| Crystal | Symmetry | System | Functional | Result |
|---|---|---|---|---|
| Cu3GeSe4 | - | 2D slab | DFT (PBE) | average nearest-neighbor distance 2.462 Å; z_max − z_min of the atomic positions 1.932 Å; unit cell dimension a 6.685 Å; ⟨dNN⟩ (Cu site, 4-fold coordination) 2.426 Å |
| BaZrO2I2 | P4mm | on the lattice of SrZrO2I2 | PBE+D3(BJ) | average nearest-neighbor distance 2.605 Å; ⟨dNN⟩ (Ba site, 4-fold coordination) 2.641 Å |
| Co3Pd3In2Bi2 | Pmm2 | +2% biaxial strain in the (010) plane, other dimensions held | DFT (PBEsol) | average nearest-neighbor distance 2.547 Å; shortest bond length from Co to its first coordination sphere 2.426 Å; largest Co–ligand distance in the first coordination shell 2.957 Å |
| MoSiC2 | P3m1 | +2.4% biaxial strain in the (0001) plane, other dimensions held | DFT (PBE) | average nearest-neighbor distance 1.969 Å; shortest bond length from C to its first coordination sphere 1.931 Å; largest C–ligand distance in the first coordination shell 2.131 Å |
| WCrO6 | P4/mmm | -3% biaxial strain in the (001) plane, other dimensions held | DFT (r2SCAN) | average nearest-neighbor distance 1.786 Å; shortest bond length from W to its first coordination sphere 1.848 Å; largest W–ligand distance in the first coordination shell 1.872 Å |
| ordered In0.25Ga0.25Al0.5N | I-42m | +6.75% shear strain between [100] and [001] | DFT (PBE) | average nearest-neighbor distance 1.942 Å; shortest bond length from Ga to its first coordination sphere 1.950 Å; largest Ga–ligand distance in the first coordination shell 1.998 Å |
| K3TaNb2O9 | Cmmm | +1.6% biaxial strain in the (001) plane, other dimensions held | DFT (PBEsol) | average nearest-neighbor distance 2.175 Å; shortest bond length from Nb to its first coordination sphere 1.994 Å; largest Nb–ligand distance in the first coordination shell 2.027 Å |
| SnSSe | - | sheet, -1% biaxial strain in its plane | DFT (PBEsol) | average nearest-neighbor distance 2.616 Å; z_max − z_min of the atomic positions 3.088 Å; shortest bond length from S to its first coordination sphere 2.585 Å; largest S–ligand distance in the first coordination shell 2.585 Å |
| ordered Hf0.5Ti0.5Ge0.5Si1.5 | C2 | +1.5% shear strain between [001] and [010] | DFT-LDA | average nearest-neighbor distance 2.576 Å; shortest bond length from Si to its first coordination sphere 2.555 Å; largest Si–ligand distance in the first coordination shell 3.320 Å |
| FeCoPdAu | Pmmm | +1.5% shear strain between [001] and [100] | DFT (PBEsol) | average nearest-neighbor distance 2.647 Å; shortest bond length from Co to its first coordination sphere 2.647 Å; largest Co–ligand distance in the first coordination shell 2.691 Å |
| GeSc2Te4 | - | sheet, -2.4% biaxial strain in its plane | rev-vdW-DF2 | average nearest-neighbor distance 2.820 Å; z_max − z_min of the atomic positions 11.26 Å; shortest bond length from Te to its first coordination sphere 2.753 Å; largest Te–ligand distance in the first coordination shell 3.001 Å |
| YZn2 | Fd-3m | on the lattice of HfZn2 | DFT (PBEsol) | average nearest-neighbor distance 2.704 Å; ⟨dNN⟩ (Y site, 16-fold coordination) 3.032 Å |
| FeCo4Ni3 | P3m1 | +5.4% shear strain between [11-20] and [1-100] | DFT (PBEsol) | average nearest-neighbor distance 2.395 Å; shortest bond length from Ni to its first coordination sphere 2.395 Å; largest Ni–ligand distance in the first coordination shell 2.509 Å |
| CaCu5-type YCu5 | - | -1.5% biaxial strain in the (0001) plane, other dimensions held | DFT (r2SCAN) | average nearest-neighbor distance 2.530 Å; shortest bond length from Y to its first coordination sphere 2.848 Å; largest Y–ligand distance in the first coordination shell 3.185 Å |
| YTe3 | Cmcm | +4.5% shear strain between [010] and [001] | PBE+D3(BJ) | average nearest-neighbor distance 3.086 Å; shortest bond length from Te to its first coordination sphere 3.023 Å; largest Te–ligand distance in the first coordination shell 3.305 Å |
| ordered Hf0.6Zr0.4O2 | I4/mmm | +3% biaxial strain in the (001) plane, other dimensions held | DFT (r2SCAN) | average nearest-neighbor distance 2.230 Å; shortest bond length from Hf to its first coordination sphere 2.228 Å; largest Hf–ligand distance in the first coordination shell 2.229 Å |